Simulation summary

crystal & space group & case & theory & remark & result \\
\hline
ordered Ga$_{0.25}$Al$_{0.75}$P$_{0.75}$As$_{0.25}$ & Amm2 & Ga$_{As}^{×}$ center, cell size N$_{atoms}$ = 32 & HSE06 & doubtful: the moment doesn't fit the electron count, so bands are partly filled on this k-mesh & theoretical maximum bandgap in the neighbourhood of the Fermi energy 0.533 eV; theoretical occupied-unoccupied gap 0.000 eV; net spin magnetization integrated over the cell 1 μ_B; largest local spin magnetic moment μ$_{spin}$ 0.194 μ_B \\
W$_3$Mg$_6$O$_{14}$N & Cm & pair in the middle configuration & PBE0 & - & theoretical maximum bandgap in the neighbourhood of the Fermi energy 3.895 eV; theoretical occupied-unoccupied gap 3.895 eV \\
ZrGe$_2$Si$_3$N$_8$ & Cc & Si$_{Ge}^{×}$ center (site 2 of 2), cell size N$_{atoms}$ = 28 & GW (G₀W₀@PBEsol) & - & theoretical maximum bandgap in the neighbourhood of the Fermi energy 4.543 eV; theoretical occupied-unoccupied gap 4.543 eV \\
Zn$_2$HgBeS$_4$ & R3m & Cd$_{Zn}$ center (site 2 of 2), 1-in-8 replacement & DD-RSH-CAM & - & theoretical maximum bandgap in the neighbourhood of the Fermi energy 2.332 eV; theoretical occupied-unoccupied gap 2.332 eV \\